DFT results

Within DFT-PBEsol, CuLa$_{3}$Se$_{7}$Sn (P6$_{3}$) (+2.4% biaxial strain in the (0001) plane) is found to have an average volume per atom of 26.1 Å³ per atom.
F$_{5}$GaNa$_{2}$ (P4/mmm) was studied in DFT-r2SCAN, where its electron band mass equals 0.58 m_e.
Within DFT-PBEsol, Ti3FeRh2 (P4/mmm) (on the lattice of Zr3FeRh2) is found to have a density of states N(E) averaged over approximately E$_{F}$ ± 0.2 eV of 1.099 states/eV per atom, a spin polarization P close to the Fermi level of 13.82 % and a largest single-site spin moment (m$_{max}$) of 1.712 Bohr magnetons.
Within GFN1-xTB (tight binding), As$_{4}$In$_{5}$Sb (R3m) (at 0.5 GPa) (remark: without LO-TO splitting) is found to have an ω$_{max}$(Γ) of 236 cm-1.
Within DFT (LDA), Ag$_{2}$LaY$_{3}$ (P4/mmm) is found to have a density of states N(E) averaged over approximately E$_{F}$ ± 0.4 eV of 1.073 states/eV per atom.
AsBGaN (Amm2) was studied in PET-OMat-S+D3(BJ) (machine-learned potential), where its lowest optical phonon frequency at Γ (imaginary shown as negative) equals 155.5 cm-1.
AlB$_{2}$N$_{3}$ (Cm) was studied in rev-vdW-DF2, where its calculated bandgap energy equals 2.74 eV.
Within DFT-HSE06, SSe$_{3}$Si$_{2}$ (C2) is found to have a calculated bandgap energy of 3.48 eV.
Within DFT-PBEsol, PbSiTeO6 (P312) is found to have a calculated bandgap energy of 2.21 eV.
Hg$_{3}$Mg$_{4}$O$_{7}$ (I4/mmm) was studied in PET-OMAD-S (machine-learned potential), where its average volume per atom equals 11.9 Å³ per atom.
AlInZnZr (Pmmm) was studied in WC, where its density of states N(E) averaged over approximately E$_{F}$ ± 0.2 eV equals 0.268 states/eV per atom and its mean carrier speed at the Fermi energy equals 7.874 10⁵ m/s.
AlBeInSSe$_{3}$ (P1) was studied in DFT-r2SCAN, where its electron band mass equals 0.23 m_e.
AgY (Pm$\bar{3}$m) was studied in r2SCAN+D3(BJ), where its density of states N(E) averaged over approximately E$_{F}$ ± 0.2 eV equals 0.575 states/eV per atom, its mean carrier speed at the Fermi energy equals 6.231 10⁵ m/s, its Drude ħω_p (rms average over x, y and z) equals 5.148 eV and its (ρλ)_avg over directions equals 12.41 10⁻¹⁶ Ω m².
Within DFT-HSE06, Si$_{7}$Sn (Cm) (-0.8% biaxial strain in the (001) plane) is found to have a lattice constant a of 12.97 angstrom, a length of lattice vector b of 3.907 angstrom, a c-axis length of 6.864 angstrom, a density of 3.055 g cm⁻³, a mean NN distance of 2.364 angstrom and a shortest Sn–X distance (X in the first shell) of 2.515 angstrom.
Within BEEF-vdW, FeMnTe$_{2}$ (P$\bar{4}$m2) is found to have a net magnetic moment μ of 0.99 μB/atom.
Experimentally, CaMoO4 (I41/a) has a formation enthalpy of -1541.4 kJ/mol (single crystal, 298 K). scheelite-type CaMoO4 (I41/a) was studied in DFT (LDA), where its E$_{f}$ equals -2.91 eV/atom.